DFT results

Formula; Space group; Functional; Theoretical smallest direct gap [eV]
InTaO₄ (indium tantalate); Cmmm; HSE06; 4.104